DFT results

| Crystal | Space group | System | experiment | Functional | Remark | Result |
|---|---|---|---|---|---|---|
| Ru6TaW | P4/mmm | neutral antisite W on the Ru sublattice (next to 8 Ru, 2 Ta and 2 W), supercell size: 32 atoms, reference: pure elements | - | SG4 | doubtful: it includes the strain energy of another functional's geometry | defect formation energy 0.57 eV |
| ilmenite CdSnO3 | R-3 | Bi substituting for Sn, 1 in 8 | undoped CdSnO3 (ilmenite, R-3): band gap 3.07 eV | PBEsol | doubtful | computed largest Eg near the Fermi energy 0.665 eV |
| FeNiPt2 | I-4m2 | - | - | EAM (force field) | - | elastic constant C44 85.70 GPa; ν_VRH 0.387; polycrystalline longitudinal elastic wave velocity vl 4.177 km s⁻¹; transverse sound velocity vt of the polycrystalline aggregate 1.795 km s⁻¹; Debye temperature ΘD from the average sound velocity 258.7 K |
| IrMo | - | thin (110)-oriented layer, film thickness ~10 Å, {100}-oriented with respect to the parent cubic axes, Co in place of the outermost Ir | - | PBEsol+SOC | - | DOS within ~0.2 eV of EF 1.081 states/eV per atom; maximum absolute site-resolved orbital moment m_orb 0.063 Bohr magnetons |
| AlAsIn4P4 | I-4m2 | - | - | r2SCAN | - | me* 0.10 m₀ |
| Cu6S8Se4Sn3Zn3 | Cm | - | - | HSE06 | - | computed largest Eg near the Fermi energy 1.025 eV; computed electronic gap between occupied and empty levels 1.025 eV |
| (100)-oriented FeScZr2 surface | Pnma | 9.4 Å thick layer | - | MACE-MPA-0 (machine-learned potential) | - | surface energy γ 1.62 J m⁻² |
| D011 nickel trialuminide | - | Al-site Pb (3-fold site), 1 of 24 replaced | - | r2SCAN+SOC | - | DOS within ~0.4 eV of EF 0.268 states/eV per atom |
| barium iridate (BaIrO3) | P6_3mc | (10-10) slab, 9.9 Å thick layer | - | MACE-MPA-0 (machine-learned potential) | - | surface energy γ 0.54 J m⁻² |
| Ag2BiNa4Sb | Amm2 | neutral Ag-site vacancy, 32-site supercell | - | HSE06 | - | computed largest Eg near the Fermi energy 0.536 eV; computed electronic gap between occupied and empty levels 0.000 eV |
| ScRu4Sn6 | I-42m | (001) surface, 4.9 Å film | - | r2SCAN+D3(BJ) | - | work function φ 4.55 eV |
| (001)-oriented IrRh2 surface | I4_1/amd | 22.8 Å thick layer | - | r2SCAN | - | work function φ 5.37 eV |
| Zr6CuAs2 | P-62m | (10-10) surface, 19.2 Å film | - | r2SCAN+SOC | doubtful: it includes the strain energy of another functional's geometry | surface energy γ 1.69 J m⁻² |
| AtFPb | P4/nmm | isolated sheet, 2 monolayers | - | HSE06 | - | computed electronic band gap 2.47 eV |
| Cd4HgS3Se2 | Cm | Cd-site Cu (next to 4 Se), 1 of 12 replaced | - | r2SCAN0 | - | computed largest Eg near the Fermi energy 1.097 eV; computed electronic gap between occupied and empty levels 0.000 eV |
| As2Mg2Pt5 | P4/mmm | - | - | HSE06 | - | DOS within ~0.4 eV of EF 0.230 states/eV per atom |
| (110)-oriented NbRu3TaTi surface | P4mm | 4.3 Å thick layer | - | HSE06 | - | computed electronic band gap 0.00 eV |
| (0001)-oriented hexagonal H3O3Y surface | - | 8.7 Å thick layer | - | MACE-MPA-0 (machine-learned potential) | - | surface energy γ 0.65 J m⁻² |
| Al2GaInN4 | I-42m | Al-site Sn, 1 of 8 replaced | - | PBEsol | - | substitutional energy 4.13 eV |
| Zr7C3N4 | Cm | Si substituting for C (site 2 of 3), 1 in 9 | - | PET-OMat-S (machine-learned potential) | - | substitutional energy 3.04 eV |
| Ge5SSe5Sn | Pm | Se-site P (site 5 of 5), 1 of 10 replaced | - | mBEEF | doubtful: it includes the strain energy of another functional's geometry | substitutional energy 0.84 eV |
| Mn2Co3NiAu2N | Fmm2 | - | - | SevenNet-l3i5 (machine-learned potential) | - | formation enthalpy 0.02 eV atom⁻¹ |
| (11-20)-oriented MgPbSe2 surface | R3m | 6.0 Å thick layer | - | r2SCAN+rVV10 | - | computed lowest direct band-gap energy E_dir 1.938 eV |
| CNTi3Zn | P-3m1 | C-site Si, 1 of 8 replaced | - | r2SCAN | - | DOS within ~0.4 eV of EF 0.435 states/eV per atom |